Simulation summary

L12 TaCo₃, Pt substituting for Ta, 1 in 8 by PET-OMat-S (machine-learned potential) => ΔE_sub 1.91 eV
Pb₄O₂SBr₂ (010) (space group C2/m), 6.1 Å film by DFT-HSE06 => valence band maximum below the vacuum level 5.47 eV